## trigonal AlSiO₃ (space group P3̄1m, #162)
r2SCAN+rVV10 results
magnetic moment: 0.00 μB/atom

## Co4Ga3Ge (space group R3)
DFT (r2SCAN) results
magnetic moment: 0.40 μB/atom

## orthorhombic CsN₂ (space group Immm, #71)
DFT (r2SCAN) results
magnetic moment: 0.00 μB/atom

## orthorhombic Si₂(CN₂)N₂ (space group Aea2, #41)
DFT (r2SCAN) results
magnetic moment: 0.00 μB/atom

## tetragonal AgCuIn₂S₄ (space group I4̄2m, #121)
hybrid DFT (HSE06) results
magnetic moment: 0.00 μB/atom

## rhombohedral BaSrO₂ (space group R3̄m, #166)
DFT (r2SCAN) results
magnetic moment: 0.00 μB/atom

## beta-V2O5 (space group P21/m)
r2SCAN+rVV10 results
magnetic moment: 0.00 μB/atom

## monoclinic NbV₃O₈ (space group Cm, #8)
r2SCAN+U results
magnetic moment: 0.00 μB/atom

## tetragonal WRh₈ (space group I4/mmm, #139)
DFT (r2SCAN) results
magnetic moment: 0.00 μB/atom

## Li2ZnGeO4 (space group Pc)
DFT (r2SCAN) results
magnetic moment: 0.00 μB/atom

## orthorhombic YFe₂Ga (space group Pmma, #51)
DFT (r2SCAN) results
magnetic moment: 1.07 μB/atom

## monoclinic Sm₂PdO₄ (space group P2₁/c, #14)
r2SCANh results
remark: 4f moments left out
magnetic moment: 0.00 μB/atom

## Li2RhGe (space group F-43m)
DFT (r2SCAN) results
magnetic moment: 0.00 μB/atom

## trigonal ZnMnS₂ (space group P3m1, #156)
r2SCAN+U results
magnetic moment: 0.00 μB/atom

## rhombohedral Fe₆Ga (space group R3̄m, #166)
DFT (r2SCAN) results
magnetic moment: 2.17 μB/atom

## monoclinic Mo₂SbS₂ (space group P2₁/m, #11)
DFT (r2SCAN) results
magnetic moment: 0.00 μB/atom

## BiPO4 (space group P21/m)
DFT (r2SCAN) results
magnetic moment: 0.00 μB/atom

## tetragonal Fe₄Al₃Si (space group P4/mmm, #123)
DFT (PBEsol) results
remark: the magnetic order is undecided
magnetic moment: 0.21 μB/atom

## Cu2MgO3 (space group Pmmn)
r2SCAN+U+rVV10 results
magnetic moment: 0.00 μB/atom

## trigonal CaMg₂Sb₂ (space group P3̄m1, #164)
DFT (r2SCAN) results
magnetic moment: 0.00 μB/atom

## tetragonal Fe₅Ni₂ (space group I4/mmm, #139)
DFT (r2SCAN) results
magnetic moment: 2.18 μB/atom

## BaPdS2 (space group Cmcm)
r2SCANh results
magnetic moment: 0.00 μB/atom

## SrCrO4 (space group I41/a)
r2SCAN+U results
magnetic moment: 0.00 μB/atom

## hexagonal TiFe₆Ge₆ (space group P6/mmm, #191)
DFT (r2SCAN) results
magnetic moment: 0.00 μB/atom